At the r²SCAN level, rhombohedral LaNiPtAl intermetallic (space group R3m) shows a Vzz(Pt) of 28.3 ×10²¹ V/m² and an electric field gradient asymmetry η at the platinum nucleus of 0.00.
At the r²SCAN level, tetragonal Zr₄NiPt intermetallic (space group I422) shows a Vzz(Pt) of -10.7 ×10²¹ V/m² and an electric field gradient asymmetry η at the platinum nucleus of 0.00.
At the r²SCAN level, orthorhombic HfNiIrPt intermetallic (space group Pmmm) shows a Vzz(Pt) of 14.7 ×10²¹ V/m² and an electric field gradient asymmetry η at the platinum nucleus of 0.04.
At the r2SCAN+rVV10 level, orthorhombic Au₂O(SeO₃)₂ (space group Pba2) shows a Vzz(Au) of -4.82 ×10²¹ V/m², an electric field gradient asymmetry η at the gold nucleus of 0.68, a size of the Au NMR quadrupolar coupling CQ of 63.8 MHz and a highest NQR transition frequency for Au of 34.3 MHz.
According to r²SCAN, Mo3IrB3 (space group Cmcm) has a Vzz(Ir) of -4.65 ×10²¹ V/m², an electric field gradient asymmetry η at the iridium nucleus of 0.55, a size of the Ir NMR quadrupolar coupling CQ of 91.8 MHz and a highest NQR transition frequency for Ir of 48.2 MHz.
According to r2SCAN+rVV10, monoclinic Pr₃OsI₃ (praseodymium osmium iodide) (space group P2₁/m) has a Vzz(Os) of -9.27 ×10²¹ V/m², an electric field gradient asymmetry η at the osmium nucleus of 0.32, a size of the Os NMR quadrupolar coupling CQ of 193 MHz and a highest NQR transition frequency for Os of 98.0 MHz.
At the r²SCAN level, orthorhombic Ta₂RhPt intermetallic (space group Cmmm) shows a Vzz(Ta) of 1.70 ×10²¹ V/m², an electric field gradient asymmetry η at the tantalum nucleus of 0.21, a size of the Ta NMR quadrupolar coupling CQ of 131 MHz, a highest NQR transition frequency for Ta of 27.9 MHz and an electric field gradient asymmetry η at the rhodium nucleus of 0.33.
At the r²SCAN level, tetragonal V₃RuIr₂ intermetallic (space group P4/mmm) shows a Vzz(Ir) of 9.79 ×10²¹ V/m² and an electric field gradient asymmetry η at the iridium nucleus of 0.00.
At the r²SCAN level, triclinic Mg₄IrSn intermetallic (space group P1̄) shows a Vzz(Ir) of -29.7 ×10²¹ V/m², an electric field gradient asymmetry η at the iridium nucleus of 0.72, a size of the Ir NMR quadrupolar coupling CQ of 585 MHz and a highest NQR transition frequency for Ir of 317 MHz.
According to r²SCAN, tetragonal Sc₃AuC (scandium gold carbide) (space group I4/mcm) has a Vzz(Au) of -5.37 ×10²¹ V/m², an electric field gradient asymmetry η at the gold nucleus of 0.00, a size of the Au NMR quadrupolar coupling CQ of 71.0 MHz and a highest NQR transition frequency for Au of 35.5 MHz.
At the r²SCAN level, orthorhombic Ca₂Ni₂Au intermetallic (space group Immm) shows a Vzz(Au) of 24.2 ×10²¹ V/m², an electric field gradient asymmetry η at the gold nucleus of 0.80, a size of the Au NMR quadrupolar coupling CQ of 320 MHz and a highest NQR transition frequency for Au of 176 MHz.
At the r²SCAN level, Ti5TaIr2 (space group P-4m2) shows a Vzz(Ir) of -4.52 ×10²¹ V/m² and an electric field gradient asymmetry η at the iridium nucleus of 0.25.